Simulation summary

baddeleyite-type hafnium oxide, C interstitial, μ_tot(q = -3) = 1 μB, μ_tot(q = -4) = 0 μB, q = -4 in a metastable atomic configuration
functional: DD-r²SCAN
remark: one charge is never the lowest (negative U); the same atoms are lower as another defect; the host also self-traps holes; such values missed their lab check
photoluminescence linewidth at 0 K for recombination of a valence-band hole with the defect in charge state -4: 0.44 eV